KNa2PO3S [Cm] was studied in HSE06 hybrid DFT, where its theoretical band gap equals 5.4 eV.